We ran r²SCAN+D3(BJ)-ATM on Sn₃ZnO₄ (space group No. 2) and found that its volume is 17 Å³/atom.
When GdIn (space group No. 221) (using the CaIn cell parameters) is calculated with DFT (PBEsol), the mean Fermi velocity is 3.566 10⁵ m/s and the largest spin moment on one atom is 6.844 μB.
We ran DFT (PBE) on aluminum tantalate (AlTaO₄) (space group No. 13) (remark: doubtful: it includes the strain energy of another functional's geometry) and found that its formation energy is -2.9 eV/atom.
We ran DFT (r2SCAN) on MgPbSSe (space group No. 156) and found that its formation energy is -1.0 eV/atom.